Simulation summary

Crystal, Symmetry, Case, Theory, N(E) within ~0.4 eV of E_F [states/eV per atom]
MgPtP, Pmc21, "C substituting for P (site 1 of 2), 1 in 8", r2SCAN-L, 0.222